First-principles data

TASK gives Ga2S2Te (#109) (+1% uniaxial strain along [100]) a harmonic mean of the directional hole effective masses of 1.974 m₀.